Calculated properties

moly disilicide (I4/mmm), unsupported 0.39-nm-thick nanosheet with (001) faces, made, 3 atomic layers, both faces Si-terminated and cut 1.29 Å above the next Mo layer, 300 K, current along [110]; r2SCAN (remark: not checked against measurements; the relaxation wasn't fully converged; magnetic here, unlike the bulk, perhaps spuriously; functionals differ widely on its moments); ballistic conductance per width (Fermi level shifted by -0.2 eV): 6.71 G₀/nm; ballistic conductance per width (Fermi level shifted by -0.1 eV): 5.89 G₀/nm; ballistic conductance per width (Fermi level shifted by +0.1 eV): 4.93 G₀/nm; ballistic conductance per width (Fermi level shifted by +0.2 eV): 5.07 G₀/nm
tantalum(III) nitride (P-6m2), unsupported 1.76-nm-thick nanosheet with (11-20) faces, made, 12 atomic layers, 300 K, current along [1-100]; RPBE on rescaled r²SCAN geometries (remark: not checked against measurements); ballistic conductance per width (Fermi level shifted by -0.2 eV): 4.37 G₀/nm; ballistic conductance per width (Fermi level shifted by -0.1 eV): 3.09 G₀/nm; ballistic conductance per width (Fermi level shifted by +0.1 eV): 2.06 G₀/nm; ballistic conductance per width (Fermi level shifted by +0.2 eV): 3.08 G₀/nm
nickel monosilicide (Pnma), unsupported 2.34-nm-thick nanosheet with (010) faces, made, 14 atomic layers, 300 K, current along [100]; RPBE on rescaled r²SCAN geometries (remark: not checked against measurements); ballistic conductance per width: 16.5 G₀/nm; ballistic conductance per cross-sectional area: 0.537 ×10¹⁵ S/m²; ratio to the bulk's ballistic conductance per area: 0.843; ratio to the bulk's conductivity (at the same constant relaxation time): 0.659
RuSi (Pm-3m), free-standing 1.9 nm thick (100) film, 13 atomic layers, both faces Si-terminated, 300 K, current along [011]; PBEsol on rescaled r²SCAN geometries (remark: not checked against measurements); ballistic conductance per width: 15.5 G₀/nm; ballistic conductance per cross-sectional area: 0.634 ×10¹⁵ S/m²; ratio to the bulk's ballistic conductance per area: 1.40; ratio to the bulk's conductivity (at the same constant relaxation time): 0.771
titanium disilicide (Fddd), unsupported 1.7-nm-thick nanosheet with (001) faces, made, with a the shortest axis and c the longest, 8 atomic layers, with 5.1 F atoms/nm² adsorbed in an ordered layer on the top face, 300 K, current along [1-10]; r2SCAN (remark: not checked against measurements); ballistic conductance per width: 9.09 G₀/nm; ballistic conductance per cross-sectional area: 0.413 ×10¹⁵ S/m²; ratio to the bulk's ballistic conductance per area: 0.664; ratio to the bulk's conductivity (at the same constant relaxation time): 0.465; ratio to the clean film's ballistic conductance (along the same crystal direction): 0.887
ruthenium monoaluminide (Pm-3m), unsupported 1.04-nm-thick nanosheet with (100) faces, made, 7 atomic layers, both faces Al-terminated, with 5.6 Cl atoms/nm² adsorbed in an ordered layer on the top face, 300 K, current along [010]; RPBE on rescaled r²SCAN geometries (remark: not checked against measurements); ballistic conductance per width (Fermi level shifted by -0.2 eV): 12.1 G₀/nm; ballistic conductance per width (Fermi level shifted by -0.1 eV): 11.6 G₀/nm; ballistic conductance per width (Fermi level shifted by +0.1 eV): 8.07 G₀/nm; ballistic conductance per width (Fermi level shifted by +0.2 eV): 7.36 G₀/nm
iridium monosilicide (Pnma), unsupported 0.42-nm-thick nanosheet with (101) faces, made, 6 atomic layers, both faces Ir-terminated and cut 0.21 Å above the next Si layer, 300 K, current along [010]; PBEsol on rescaled r²SCAN geometries (remark: not checked against measurements; partly reconstructed from the ideal cut); ballistic conductance per width (Fermi level shifted by -0.2 eV): 3.46 G₀/nm; ballistic conductance per width (Fermi level shifted by -0.1 eV): 3.50 G₀/nm; ballistic conductance per width (Fermi level shifted by +0.1 eV): 2.90 G₀/nm; ballistic conductance per width (Fermi level shifted by +0.2 eV): 3.19 G₀/nm
Ag (Fm-3m), free-standing 0.47 nm thick (111) film, 2 atomic layers, 300 K, current along [10-1]; PBEsol + non-self-consistent spin-orbit coupling on rescaled r²SCAN geometries (remark: not checked against measurements); ballistic conductance per width (Fermi level shifted by -0.2 eV): 5.73 G₀/nm; ballistic conductance per width (Fermi level shifted by -0.1 eV): 5.94 G₀/nm; ballistic conductance per width (Fermi level shifted by +0.1 eV): 6.12 G₀/nm; ballistic conductance per width (Fermi level shifted by +0.2 eV): 6.01 G₀/nm
molybdenum monophosphide (P-6m2), unsupported 1.68-nm-thick nanosheet with (10-10) faces, made, 12 atomic layers, unlike faces with the top one P-terminated, 300 K, current along [0001]; RPBE on rescaled r²SCAN geometries (remark: not checked against measurements); ballistic conductance per width: 11.6 G₀/nm; ballistic conductance per cross-sectional area: 0.531 ×10¹⁵ S/m²; ratio to the bulk's ballistic conductance per area: 0.721; ratio to the bulk's conductivity (at the same constant relaxation time): 0.454
tungsten monocarbide (P-6m2), unsupported 0.99-nm-thick nanosheet with (0001) faces, made, 7 atomic layers, both faces W-terminated, 300 K, current along [1-100]; r2SCAN (remark: not checked against measurements); ballistic conductance per width: 5.99 G₀/nm; ballistic conductance per cross-sectional area: 0.467 ×10¹⁵ S/m²; ratio to the bulk's ballistic conductance per area: 1.77; ratio to the bulk's conductivity (at the same constant relaxation time): 1.71
elemental rhodium (Fm-3m), unsupported 1.14-nm-thick nanosheet with (100) faces, made, 6 atomic layers, with 6.9 F atoms/nm² adsorbed in an ordered layer on the top face, 300 K, current along [011]; r2SCAN (remark: not checked against measurements); ballistic conductance per width (Fermi level shifted by -0.2 eV): 20.4 G₀/nm; ballistic conductance per width (Fermi level shifted by -0.1 eV): 19.4 G₀/nm; ballistic conductance per width (Fermi level shifted by +0.1 eV): 17.6 G₀/nm; ballistic conductance per width (Fermi level shifted by +0.2 eV): 17.8 G₀/nm
elemental ruthenium (P6_3/mmc), unsupported 0.64-nm-thick nanosheet with (0001) faces, made, 3 atomic layers, with 7.9 O atoms/nm² adsorbed in an ordered layer on the top face, 300 K, current along [1-100]; r2SCAN (remark: not checked against measurements); ballistic conductance per width: 10.9 G₀/nm; ballistic conductance per cross-sectional area: 1.31 ×10¹⁵ S/m²; ratio to the bulk's ballistic conductance per area: 0.935; ratio to the bulk's conductivity (at the same constant relaxation time): 0.600; ratio to the clean film's ballistic conductance (along the same crystal direction): 0.825